Crystal, Theory, Remark, Formation enthalpy [eV/atom], experimental value
β-Ge3N4, PBE, doubtful: it includes the strain energy of another functional's geometry, 0.00, "Ge3N4 (phase not stated): formation enthalpy -15.7 kcal/mol, or -0.0973 eV/atom (298 K)"